DFT results

| Crystal | Space group | System | Theory | Remark | Density of states within about 0.4 eV of the Fermi level [states/eV per atom] |
|---|---|---|---|---|---|
| tetragonal Sr3Ti2NbO9 | P4/mmm, #123 | - | rev-vdW-DF2+U | - | 0.178 |
| rhombohedral SbB5N6 | R32, #155 | - | DFT-LDA | doubtful | 0.355 |
| PbSi7C4Ge4 | P3m1 | at 7.5 GPa | DFT (PBE) | - | 0.272 |
| trigonal AuCuSn2 | P3m1, #156 | -3.6% biaxial strain in (0001), no Poisson relaxation | r2SCAN+D3(BJ) | - | 0.297 |